Calculated properties

When unstrained As2S3 (monoclinic, P21/c) is measured, the band gap is 2.5 eV.
Q: What does evGW0@r2SCAN give for orpiment (As₂S₃) (-2.4% uniaxial strain along [001])?
A: The theoretical band gap Eg is 2.87 eV.

Experimentally, unstrained MgSiO3 (enstatite, Pbca) has a band gap of 8.8 eV (300 K, normal-incidence specular reflectance).
Task: estimate the DFT-HSE06 result for CaIrO3-type MgSiO₃ (+2.4% uniaxial strain along [100]).
Answer: theoretical band gap Eg 6.72 eV

Task: estimate the DFT (LDA) result for ZnHgS2 (P21/m).
Answer: directional harmonic mean hole mass ⟨1/mh*⟩⁻¹ 0.278 m0

Q: What does AM05 give for LaRuGe (P4/nmm)?
A: The ΔEf is -0.68 eV atom⁻¹.

Q: What does DFT-r2SCAN give for PbSnTeSe (Pmm2) (-0.5% uniaxial strain along [100])?
A: The mean atomic volume is 31.7 Å³/atom.

Task: estimate the PBEsol+SOC result for UCo₂Ge₂ (I4/mmm) (+2.4% biaxial strain in the (001) plane, other dimensions held) (remark: doubtful: the cells may be in different spin or electronic states, so their differences needn't come from the stated change).
Answer: total magnetic moment per atom 0.30 μ_B/atom

Q: What does SOGGA11 give for CaMn₂P₂ (I4/mmm) (spins alternating (001) planes) (remark: doubtful: it includes the strain energy of another functional's geometry)?
A: The energy relative to the FM-initialized state is 4.41 meV per Mn atom.

Task: estimate the evGW0@r2SCAN result for Rb₂CdGeSe₄ (I4̄) (+4.5% shear strain between [100] and [001]).
Answer: theoretical band gap Eg 3.14 eV

Q: What does PET-MAD-S 1.6 (machine-learned potential) give for Rb2CaBr2I2 (I4/mmm) (on the lattice of Rb2CaCl2I2)?
A: The compression modulus is 23 GPa.

Q: What does DFT-PBEsol give for Fe₃Si₂ (R3̄m)?
A: The mean atomic volume is 12.1 Å³/atom.

Q: What does DFT-r2SCAN give for UO2F2 (R-3m)?
A: The directional harmonic mean hole mass ⟨1/mh*⟩⁻¹ is 4.020 m0.

Experimentally, unstrained Ba0.5Sr0.5Nb2O6 (alloy, P4bm) has a band gap of 3.4 eV (indirect, with tail to 2.6 eV, photoelectrolysis quantum efficiency).
Q: What does BEEF-vdW give for BaSrNb₄O₁₂ (P2/m) (+1.2% biaxial strain in the (100) plane)?
A: The theoretical band gap Eg is 2.61 eV.

Task: estimate the DFT-HSE06 result for Sn3Se4 (C2/m) (-3% biaxial strain in the (001) plane).
Answer: theoretical band gap Eg 0.00 eV

Q: What does rMS-RPBEl give for BaIn (P-1)?
A: The DOS within ~0.4 eV of EF is 0.642 states/eV per atom.

Task: estimate the DFT-PBEsol result for HgZn3Se3Te (R3m).
Answer: compression modulus 56 GPa

Task: estimate the DFT-r2SCAN result for Er₂Pt₂In (P4/mbm).
Answer: total magnetic moment per atom 1.16 μ_B/atom

Q: What does r2SCAN+SOC give for β-TaNO (at 10 GPa)?
A: The effective mass of electrons is 0.81 m0.

Task: estimate the HLE17 result for Cr5Ir (P4/mmm) (on the lattice of Co5Ir).
Answer: DOS within ~0.2 eV of EF 1.316 states/eV per atom

Q: What does BLYP give for monoclinic BaBiO₃ (C2/m) (+3.6% shear strain between [010] and [100])?
A: The theoretical band gap Eg is 0.00 eV.

As measured, unstrained ZnS (phase not stated) has a hole mass of 0.58 m_e.
Task: estimate the DFT-r2SCAN result for 15R-ZnS (+1.5% uniaxial strain along [0001]).
Answer: directional harmonic mean hole mass ⟨1/mh*⟩⁻¹ 0.477 m0, strain energy 1.656 meV per atom and uniaxial tensile stress (negative in compression) 1.951 GPa

Task: estimate the MACE-MPA-0 (machine-learned potential) result for Co₂Ag₃Ir₃ (Amm2).
Answer: lowest zone-center optical phonon frequency (negative if imaginary) 50.05 cm-1

Q: What does HLE17 give for CdSiN2 (I-42d)?
A: The directional harmonic mean hole mass ⟨1/mh*⟩⁻¹ is 1.222 m0.

Q: What does DFT-r2SCAN give for Sc₃CoIn₂ (P4/mmm) (at 10 GPa)?
A: The DOS within ~0.2 eV of EF is 0.378 states/eV per atom and the near-EF spin polarization is -17.85 %.

Q: What does MS0 give for CrV2WN4 (P3m1) (P3m1 order with 14% unlike pairs) (remark: doubtful: it includes the strain energy of another functional's geometry)?
A: The configurational energy relative to the ordered P6̄m2 structure containing 18% unlike pairs is 4.256 meV per atom.